First-principles data

perovskite modification of SrTiO3, (001)-oriented film under -1% biaxial strain, space group I4cm
functional: r²SCAN+rVV10
remark: not checked against measurements
Ti effective coordination number: 5.9
largest titanium shift from the ideal position: 0.07 Å
largest oxygen shift from the ideal position: 0.18 Å

polar orthorhombic (Pca21) Hf0.5Zr0.5O2 with Ti on 6.25% of the cation sites, +3% biaxial strain relative to the polar phase's (111) plane, lowest-energy orientation for this phase, one Hf15Zr15Ti2O64 SQS cell
functional: r²SCAN+rVV10
effective coordination number of titanium: 5.5
average bond length of Ti: 1.975 Å
effective coordination number of hafnium: 6.3
average bond length of Hf: 2.125 Å
effective coordination number of zirconium: 6.4
average bond length of Zr: 2.145 Å

polar orthorhombic (Pca21) HfO2 with Ti on 6.25% of the cation sites, (111) film at -2% biaxial strain, one quasi-random Hf30Ti2O64 cell
functional: r²SCAN+rVV10
effective coordination number of titanium: 6.3
average bond length of Ti: 2.020 Å
effective coordination number of hafnium: 6.8
average bond length of Hf: 2.115 Å
effective coordination number of oxygen: 3.4
average bond length of O: 2.106 Å

titanium-doped ZrO2, antipolar orthorhombic phase (Pbca), dopant concentration 6.25% of cation sites, -1% biaxial strain relative to the polar phase's (001) plane, lowest-energy orientation for this phase, one Zr30Ti2O64 SQS cell
functional: r²SCAN+rVV10
effective coordination number of titanium: 6.4
average bond length of Ti: 2.041 Å
effective coordination number of zirconium: 6.8
average bond length of Zr: 2.142 Å
effective coordination number of oxygen: 3.4
average bond length of O: 2.132 Å

perovskite CaTiO3 with 1 Ca vacancy and 1 O vacancy in 8 formula units, lowest arrangement found, stress-free, space group P1
functional: r²SCAN+rVV10
remark: not checked against measurements; functionals give different space groups
Ti effective coordination number: 5.4
largest titanium shift from the ideal position: 0.23 Å
largest oxygen shift from the ideal position: 0.70 Å

SrTiO3 perovskite with 1 Zn on Ti sites and 1 oxygen vacancy per 4 f.u., lowest-energy arrangement identified, zero stress, space group Cm (No. 8)
functional: r²SCAN+rVV10
remark: not checked against measurements; its symmetry isn't settled
Ti effective coordination number: 5.5
largest titanium shift from the ideal position: 0.17 Å
average Zn bond length: 2.007 Å
min. Zn bond length: 1.949 Å
Zn effective coordination number: 4.4
largest zinc shift from the ideal position: 0.10 Å